DFT results

Compound & Space group & Method & Enthalpy of formation [eV per atom] \\
\hline
rubidium germanium bromide (RbGeBr$_{3}$) & R3c & DFT (r2SCAN) & -1.2 \\